Calculated properties

| Formula | Space group | Case | Theory | Remark | Electrical resistivity in the T → 0 limit [μΩ-cm] | Concentration-normalised residual resistivity of the defects [μΩ cm per % of sites] |
|---|---|---|---|---|---|---|
| ruthenium aluminide (RuAl) | Pm3̄m | random distribution of Ti on the Al sublattice, Al-site fraction 6%, overall site fraction 2.8/100, no phonons, direction-averaged | PBEsol + Kubo-Greenwood | - | 9.3 | 3.3 |
| tungsten (W) | Im3̄m | random distribution of Zn on the W sublattice, defect-to-lattice-site ratio 12.0:100, frozen ions, orientationally averaged | PBEsol + Kubo-Greenwood | spin-orbit coupling, which is left out, would probably raise it | 83.1 | 6.9 |
| aluminum (Al) | Fm3̄m | random distribution of As on the Al sublattice, defect-to-lattice-site ratio 12.0:100, frozen ions, orientationally averaged | r2SCAN + Kubo-Greenwood on PBEsol geometries | - | 20.5 | 1.7 |
| NiAl | Pm-3m | randomly placed S atoms on Al sites, 2.8 per 100 lattice sites, or 6% of the Al sites, atoms at rest, averaged over directions | LDA + Kubo-Greenwood on PBEsol geometries | - | 22.2 | 7.8 |